When CsCl-type CdAg is calculated with revPBE, the computed band gap is 0.00 eV. Measurements on it find a band gap of 0 eV (metallic, no gap).
When VWSe2Te2 (P-6m2) is calculated with PBE, the computed band gap is 0.00 eV.
We ran HSE06@PBE on YSiGeNbS8 (I-4m2) (-1% biaxial strain in the (001) plane) and found that its computed band gap is 1.72 eV.
When Cu2CdSnO4 (P-3m1) is calculated with PBE+U+D3(BJ), the computed band gap is 0.00 eV.